{"formula": "ZrGeO4", "sg": "I41/a", "case": "-1% biaxial strain in the (001) plane", "xc": "GLLB-SC", "remark": "doubtful", "harmonic mean of the directional hole effective masses [m_e]": 1.518}
{"formula": "SrAu2Zn2", "sg": "P4/nmm", "xc": "PBEsol+D3(BJ)", "DOS within ~0.2 eV of EF [states/eV per atom]": 0.456}
{"formula": "V₃FeAl₂C₂", "sg": "P3m1, no. 156", "xc": "PET-OMat-S (machine-learned potential)", "compression modulus [GPa]": 165}
{"formula": "ZrRuCoGa", "sg": "F4̄3m, no. 216", "xc": "r2SCAN", "calculated Eg [eV]": 0.0}
{"formula": "InGaO₃", "sg": "Cmc2₁, no. 36", "case": "+2% equibiaxial strain in (010)", "xc": "HSE06+D3", "calculated smallest direct gap [eV]": 3.278, "strain energy [meV/atom]": 8.656, "average of the two in-plane principal stresses (tension taken as positive) [GPa]": 5.542, "observed": "unstrained InGaO3 (β-Ga2O3 type, C2/m): band gap = 3.3 eV (approximate)"}
{"formula": "Ru₆CoCu", "sg": "Pm3̄, no. 200", "case": "with the lattice vectors of Ru₆CoAg", "xc": "r2SCAN", "mean distance to the closest neighbouring atom [angstrom]": 2.481, "average nearest-neighbor distance at the 12-coordinate Cu site [angstrom]": 2.696}
{"formula": "Hf₂Sn₂S₇Se", "sg": "P3m1, no. 156", "xc": "PET-OMAD-S+D3(BJ) (machine-learned potential)", "formation enthalpy [eV atom⁻¹]": -1.1}
{"formula": "W₂Ir₃Co₃", "sg": "P6̄m2, no. 187", "xc": "PET-OMat-S (machine-learned potential)", "minimum optical phonon frequency ω_min at the Γ point (imaginary modes negative) [1/cm]": 100.4}
{"formula": "MgTaOs2", "sg": "P4/mmm", "xc": "PBEsol+SOC", "formation enthalpy [eV atom⁻¹]": -0.1}
{"formula": "PtRhNiAl₃", "sg": "P4mm, no. 99", "xc": "HISS+SOC", "DOS within ~0.2 eV of EF [states/eV per atom]": 0.221}
{"formula": "C₁₈H₁₂N₂O₂", "sg": "C2, no. 5", "case": "at a pressure of 6 GPa", "xc": "rVV10", "remark": "without LO-TO splitting", "highest-frequency Γ mode without LO–TO splitting [1/cm]": 3222}
{"formula": "alpha-quartz SiO2", "sg": "P3121", "xc": "LDA", "remark": "doubtful: it includes the strain energy of another functional's geometry", "relative energy E_rel (reference: P6222 structure) [meV/atom]": -11.46}